Calculated properties

Within HSE06 ΔSCF on r²SCAN+rVV10 geometries, a surface C atom (bonded to 2 H and O, and to O of the adsorbate; 0.1 Å below the adsorbate-free surface's top heavy atom) beside reacted O2 (turned into HO2 (with H from the slab, on C)) on (101)-oriented α-cristobalite SiO2 with 4.9 × 10¹⁴ surface OCH3 groups/cm² (coverage 0.61 per nm²) (remark: its lab check passed, but had no case like this; other products may be lower) is found to have an EB(C 1s) (adsorbate-free surface E_vac = 0, calibrated to one experimental line) of 292.84 eV.
A C atom (bonded to 3 F, and to Ru of the surface) of intact adsorbed CF3 on Ru(0001), with a full layer of H in fcc hollows (coverage 0.99 per nm²) was studied in PBEsol ΔSCF on r²SCAN+rVV10 geometries (remark: its lab check passed, but had no case like this; at best metastable, as a reacted form is lower), where its C 1s core-level binding energy (CLBE, Fermi-level reference, aligned to one measured peak) equals 289.34 eV.